Task: estimate the BEEF-vdW on rev-vdW-DF2 geometries result for an ordered monolayer of the phosphonic acid C18H39O3P (R-PO(OH)2 → RPO3H* + ½ H2, R = octadecyl) on (110) face of bare niobium (5.21 molecules/nm², 2 per cell) (remark: this kind of calculation missed its lab check; such changes were mostly too negative).
Answer: change in work function on coating -2.28 eV

Task: estimate the optB88-vdW on rev-vdW-DF2 geometries result for an ordered monolayer of the sulfonic acid C4H10O3S (R-SO3H → RSO3* + ½ H2, R = butyl) on (111) face of bare gold (3.43 molecules/nm², 1 per cell) (remark: this kind of calculation missed its lab check; such changes were mostly too negative; noisy by about 0.05 eV; without the herringbone reconstruction).
Answer: change in work function on coating 0.80 eV